DFT results

Task: estimate the r²SCAN result for hexagonal BeGeMn (P63/mmc, no. 194).
Answer: formation energy from the elements 0.00 eV atom⁻¹